formula & functional & remark & result \\
\hline
amorphous Co69P24Mo7 & r2SCAN & a learned potential made the glass & harmonic heat capacity (100 K) 0.222 J/(g K); harmonic heat capacity (150 K) 0.309 J/(g K); harmonic heat capacity (200 K) 0.359 J/(g K); harmonic heat capacity (250 K) 0.388 J/(g K); harmonic heat capacity (300 K) 0.406 J/(g K); harmonic heat capacity (400 K) 0.426 J/(g K) \\
amorphous As25S75 & r2SCAN+rVV10 & a learned potential made the glass & harmonic heat capacity (500 K) 0.557 J/(g K); harmonic heat capacity (600 K) 0.565 J/(g K) \\
amorphous SbTe (atomic ratio Sb:Te = 12:88) & r2SCAN+rVV10 & a learned potential made the glass & harmonic heat capacity (500 K) 0.195 J/(g K); harmonic heat capacity (600 K) 0.196 J/(g K) \\
amorphous Co49Fe23Ta15Nb13 & r2SCAN & a learned potential made the glass; some cells are partly ordered & harmonic heat capacity (500 K) 0.300 J/(g K); harmonic heat capacity (600 K) 0.302 J/(g K) \\
amorphous GeAsTe (atomic ratio Ge:As:Te = 32:38:30) & r2SCAN+rVV10 & a learned potential made the glass & harmonic heat capacity (500 K) 0.273 J/(g K); harmonic heat capacity (600 K) 0.274 J/(g K) \\
amorphous Ta–Hf–Y–O (20.8 at.% Ta, 5.5 at.% Hf, 4.3 at.% Y and 69.4 at.% O) & r2SCAN+rVV10 & a learned potential made the glass & harmonic heat capacity (500 K) 0.353 J/(g K); harmonic heat capacity (600 K) 0.366 J/(g K) \\
amorphous MoAl (atomic ratio Mo:Al = 72:28) & r2SCAN & a learned potential made the glass; some cells are partly ordered & harmonic heat capacity (500 K) 0.315 J/(g K); harmonic heat capacity (600 K) 0.318 J/(g K) \\
amorphous Sb37Ga17Te40Se6 & r2SCAN+rVV10 & a learned potential made the glass & harmonic heat capacity (100 K) 0.176 J/(g K); harmonic heat capacity (150 K) 0.198 J/(g K); harmonic heat capacity (200 K) 0.208 J/(g K); harmonic heat capacity (250 K) 0.212 J/(g K); harmonic heat capacity (300 K) 0.215 J/(g K); harmonic heat capacity (400 K) 0.218 J/(g K) \\
amorphous Ge41As20Te31Se8 & r2SCAN+rVV10 & a learned potential made the glass & harmonic heat capacity (500 K) 0.271 J/(g K); harmonic heat capacity (600 K) 0.272 J/(g K) \\
amorphous Ge40As26Se34 & r2SCAN+rVV10 & a learned potential made the glass & harmonic heat capacity (500 K) 0.324 J/(g K); harmonic heat capacity (600 K) 0.326 J/(g K) \\
amorphous Sn–W–Zn–O (23.4 at.% Sn, 5.3 at.% W, 4.3 at.% Zn and 67 at.% O) & r2SCAN+rVV10 & a learned potential made the glass & harmonic heat capacity (500 K) 0.433 J/(g K); harmonic heat capacity (600 K) 0.448 J/(g K) \\
amorphous Zr$_5$WN$_4$ & r2SCAN & a learned potential made the glass; some cells are partly ordered & harmonic heat capacity (100 K) 0.149 J/(g K); harmonic heat capacity (150 K) 0.211 J/(g K); harmonic heat capacity (200 K) 0.252 J/(g K); harmonic heat capacity (250 K) 0.280 J/(g K); harmonic heat capacity (300 K) 0.299 J/(g K); harmonic heat capacity (400 K) 0.322 J/(g K) \\